DFT results

Compound, Symmetry, System, Functional, Remark, Result
indium(III) fluoride, "R3̄c, rhombohedral", "Mg(In) defect, under -1.5% of biaxial strain in the (0001) plane, 1 in 8", DFT (PBEsol), -, net spin moment of the cell 1 μB; largest spin moment on one atom 0.138 μB
CoCuSn₄, -, "(112̄0)-cut slab, about 9 Å thick ({110} on the underlying cubic axes), with Al for the outermost Sn", hybrid DFT (HSE06), -, calculated band gap 0.00 eV
SrZnSb₂, "P4/nmm, tetragonal", "Y(Sr) defect, 1 in 8", optB88-vdW, doubtful: it includes the strain energy of another functional's geometry, substitution energy 0.23 eV
rhombohedral double perovskite Ba₂BiTaO₆, -, "Sn(Ta) defect, 1 in 4", DFT (LDA), doubtful, net spin moment of the cell 0.279 μB; largest spin moment on one atom 0.017 μB
Na2AgAsS4, I-4, -, hybrid DFT (HSE06), -, volume 23.5 Å³ per atom
Zn₇S₆Te, "Cm, monoclinic", -, hybrid DFT (HSE06), -, lattice constant a 16.98 Å; lattice constant b 3.914 Å; lattice constant c 9.570 Å
ordered Cd₀.₅Hg₀.₅Te, -, "Zn(Hg) defect in a sheet, 1 in 8", DFT (r2SCAN), -, ionization potential 5.75 eV
PdAu3Cu2In3, P-62m, "neutral Cu interstitial, 27-atom cell, from the pure elements", DFT (PBEsol), doubtful, defect formation energy 0.61 eV
MgCdPbHgSe₄, "I4̄, tetragonal", -, DFT (PBEsol), doubtful, mean electron mass 0.61 electron masses
FePtCu₂, "P4mm, tetragonal", -, DFT (PBEsol), -, density of states within about 0.2 eV of the Fermi level 0.609 states/eV per atom; mean Fermi velocity 4.487 10⁵ m/s; spin polarisation near the Fermi level -39.47 %; shear modulus (Hill average) 78.78 GPa; Young's modulus (Hill average) 208.0 GPa; elastic constant C11 321.5 GPa
Pb4O2SBr2, C2/m, -, DFT (r2SCAN), -, mean electron mass 0.28 electron masses
RuPt₄Cu₂Al, "P4/mmm, tetragonal", "V(Cu)⁰ defect (next to 4 Al and 8 Pt), 32-atom cell", DFT (r2SCAN), -, density of states within about 0.4 eV of the Fermi level 0.864 states/eV per atom
NiBiF₅, "C2/c, monoclinic", "Cl(F) defect (site 1 of 3), 1 in 20", DFT (PBEsol), not the ground state, net spin moment of the cell 8 μB; largest spin moment on one atom 1.670 μB
ordered ZnS₀.₅Te₀.₅, "Cm, monoclinic", "Bi(Te) defect (site 2 of 3), 1 in 9", r2SCAN+SOC, doubtful: it includes the strain energy of another functional's geometry, substitution energy 1.93 eV
Sr₅Ca₂, "C2/m, monoclinic", "Oᵢ⁰ defect, 28-atom cell, Ca-rich", mBEEF, doubtful: it includes the strain energy of another functional's geometry, defect formation energy -5.50 eV
Ta3Mo, Immm, "(010) surface, 9.2 Å film", EAM (force field), -, surface energy 2.09 J/m²